Computed values

## SnSTe [P3m1]
LAK results
remark: doubtful: it includes the strain energy of another functional's geometry
energy per atom referenced to the P2/m structure: 59.54 meV/atom